When selenium incorporated on the oxygen sublattice in α-quartz silicon dioxide [P3221, #154] (charge +1, spin 1/2, about C1 symmetry, nucleus: O with 2 Si at 1.58 to 1.62 Å, 3.12 Å from the atom with the most spin) is calculated with PBEsol on HSE06 geometries, the ¹⁷O hyperfine coupling (A_xx + A_yy + A_zz)/3 is -1.07 MHz, the ¹⁷O dipolar hyperfine coupling T (A∥ = a_iso + 2T) is -5.16 MHz, the eQV_zz/h at the ¹⁷O nucleus is -4.97 MHz and the site spin magnetisation (Voronoi-cell integration) is 0.032 electrons.
We ran HSE06 on nitrogen incorporated on the oxygen sublattice in polar orthorhombic hafnium dioxide [Pca21, #29] (charge 0, spin 1/2, on the O site with 3 Hf at a mean 2.10 Å, about C1 symmetry, nucleus: O with 4 Hf at 2.12 to 2.26 Å, 2.8 Å from the atom with the most spin) (remark: the electron may be partly the host's own) and found that its ¹⁷O hyperfine coupling (A_xx + A_yy + A_zz)/3 is -8.68 MHz, its ¹⁷O dipolar hyperfine coupling T (A∥ = a_iso + 2T) is -4.10 MHz, its eQV_zz/h at the ¹⁷O nucleus is -1.13 MHz, its electric field gradient asymmetry parameter is 0.67, its site spin magnetisation (Voronoi-cell integration) is 0.024 electrons and its integrated s spin density inside the atomic PAW sphere is 0.001 electrons.